First-principles data

formula  space group  theory  result  experimental value
F₆Na₂PbSn  #146  r2SCAN  electronic permittivity 2.72; lowest optical vibration at Γ 78 cm⁻¹; highest vibration at Γ, with the longitudinal shift 433 cm⁻¹; mean frequency of the polar vibrations 137 cm⁻¹  -
β-ITe  -  r2SCAN  electronic permittivity 10.74  ITe (α, P-1): electronic permittivity = 12
AlLa₃O₆  #36  r2SCAN  electronic permittivity 3.90; lowest optical vibration at Γ 66 cm⁻¹; highest vibration at Γ, with the longitudinal shift 758 cm⁻¹; mean frequency of the polar vibrations 191 cm⁻¹  -
C₄HgN₄Se₄Zn  #82  r2SCAN  electronic permittivity 3.62; lowest optical vibration at Γ 37 cm⁻¹; highest vibration at Γ, with the longitudinal shift 2209 cm⁻¹  -
FITl  #12  r2SCAN  electronic permittivity 4.37  -
CaO₆P₂  #15  r2SCAN  electronic permittivity 2.36; lowest optical vibration at Γ 69 cm⁻¹; highest vibration at Γ, with the longitudinal shift 1353 cm⁻¹  -
F₆Mg₂NaRb  #63  r2SCAN  electronic permittivity 2.01; lowest optical vibration -47 cm⁻¹; highest vibration at Γ, with the longitudinal shift 577 cm⁻¹  -
AlF₄Tl  #15  HSE06  electronic permittivity 2.61; lowest optical vibration at Γ 15 cm⁻¹; highest vibration at Γ, with the longitudinal shift 763 cm⁻¹  -